DFT results

mBJ gives indium arsenate (InAsO4) (space group P3121, no. 152) an electron effective mass of 0.52 electron masses. DFT (LDA) predicts that WMoS2Se2 (space group Pm) (+3% biaxial strain in the (001) plane, other dimensions held) (remark: doubtful) has an electron effective mass of 0.52 electron masses. DFT (PBE) gives scandium aluminate (ScAlO3) (space group C2/m, no. 12) (-2.25% equibiaxial strain in (001), other strain components zero) (remark: doubtful) an electron effective mass of 1.34 electron masses. DFT (PBE) gives CsCdF2I (space group Pmmm, no. 47) an electron effective mass of 0.37 electron masses. WC predicts that LaAlZrO5 (space group Amm2) (at 6 GPa) has an electron effective mass of 0.61 electron masses. GLLB-SC gives trigonal lithium niobate ((11-20) in-plane biaxial strain of +3%) an electron effective mass of 1.36 electron masses. DFT (PBEsol) predicts that Cs2NaAuCl6 (space group I4/mmm, no. 139) has an electron effective mass of 1.73 electron masses. DFT (PBEsol) gives PdPtBr4 (space group Pc, no. 7) (remark: doubtful) an electron effective mass of 0.72 electron masses. DFT (r2SCAN) predicts that CaBaTi2O6 (space group P4/mmm, no. 123) has an electron effective mass of 0.63 electron masses. PBE+D3(BJ) gives CsAgF2 (space group R-3m, no. 166) an electron effective mass of 0.46 electron masses. DFT (PBE) gives In4Ga3AlN8 (space group Pm, no. 6) ((001) in-plane biaxial strain of -1%) an electron effective mass of 0.08 electron masses. PBEsol+D3 predicts that Ga3AlP4 (space group Amm2) (-2% biaxial strain in the (001) plane) has an electron effective mass of 0.39 electron masses. DFT (PBEsol) predicts that Tl4SnS4 (space group P-43m, no. 215) has an electron effective mass of 0.37 electron masses. DFT (PBEsol) gives ZrHfO4 (space group P21, no. 4) an electron effective mass of 1.39 electron masses. WC predicts that Cd2Sc2InGaO8 (space group C2/m) has an electron effective mass of 0.25 electron masses. r2SCAN+D3(BJ) gives ZrSn2S6 (space group C2/m, no. 12) ((001) in-plane biaxial strain of -1.5%) an electron effective mass of 0.73 electron masses. DFT (PBE) predicts that SrYGaO4 (space group I4mm, no. 107) (under an applied pressure of 16 GPa) has an electron effective mass of 0.55 electron masses. BLYP predicts that PbZnSSe (space group R3m, no. 160) (remark: doubtful) has an electron effective mass of 0.31 electron masses. DFT (LDA) gives InScN2 (space group P4/mmm) (remark: doubtful) an electron effective mass of 0.23 electron masses. DFT (PBE) predicts that Ba2CaTi3O9 (space group Amm2) (+0.75% biaxial strain in the (001) plane) has an electron effective mass of 0.85 electron masses. DFT (PBE) predicts that K6CdCl8 (space group Fm-3m, no. 225) has an electron effective mass of 0.59 electron masses. DFT (PBEsol) gives BaSrZr2O6 (space group Amm2, no. 38) ((001) in-plane biaxial strain of -1%) an electron effective mass of 0.49 electron masses. DFT (PBE) gives La2Y2N3F3 (space group Pm, no. 6) (uniaxial [001] strain of -1.6%) an electron effective mass of 0.59 electron masses. DFT (PBE) gives NaBaHfBiO6 (space group P42/mmc) (remark: doubtful) an electron effective mass of 0.31 electron masses. GLLB-SC predicts that InGa3Se4 (space group Cm, no. 8) ((100) in-plane biaxial strain of -0.8%) has an electron effective mass of 0.14 electron masses. DFT (PBEsol) gives Pb8S2Se3Te3 (space group Pm, no. 6) an electron effective mass of 0.48 electron masses. DFT (PBEsol) gives Hg3AsSe4I (space group P63mc, no. 186) (under an applied pressure of 3 GPa) (remark: doubtful: the k-points may have missed a band edge, or a crossing of bands) an electron effective mass of 0.15 electron masses. rev-vdW-DF2 predicts that lanthanum dititanate (La2Ti2O7) (space group Cmc21, no. 36) ((001) in-plane biaxial strain of -1.5%) has an electron effective mass of 1.73 electron masses. DFT (PBEsol) predicts that InTaC2 (space group P63mc, no. 186) has an electron effective mass of 0.53 electron masses. GLLB-SC gives TiGeO4 (space group Pmmm) an electron effective mass of 0.52 electron masses. DFT (LDA) predicts that YSc2In2N5 (space group Imm2) (+1% biaxial strain in the (001) plane) has an electron effective mass of 0.27 electron masses. r2SCAN+D4 gives hexagonal lanthanum oxide (+1.5% equibiaxial strain in (10-10), other strain components zero) an electron effective mass of 1.31 electron masses.